Task: estimate the r2SCAN+rVV10 result for glassy Si0.77Ca0.23O0.67N0.73 (remark: a learned potential made the glass).
Answer: isochoric specific heat capacity from harmonic phonons at 100 K 0.231 J/(g K), isochoric specific heat capacity from harmonic phonons at 150 K 0.381 J/(g K), isochoric specific heat capacity from harmonic phonons at 200 K 0.508 J/(g K), isochoric specific heat capacity from harmonic phonons at 250 K 0.616 J/(g K), isochoric specific heat capacity from harmonic phonons at 300 K 0.705 J/(g K) and isochoric specific heat capacity from harmonic phonons at 400 K 0.838 J/(g K)